Computed values

Q: What does PBEsol give for the N adatom on the (111) surface of Rh (space group #225) (N adsorbed in a threefold fcc hollow at the close-packed B step (triangular microfacet), coordinated to 2 Rh in the terrace and 1 at the step base, one adsorbate every 8.0 Å along the step, unreconstructed stepped (332) with 12.3 Å wide terraces)?
A: The height above the unrelaxed step edge is -0.97 Å, the offset from the unrelaxed step edge towards the lower terrace is 2.39 Å and the shortest N-Rh distance is 1.91 Å.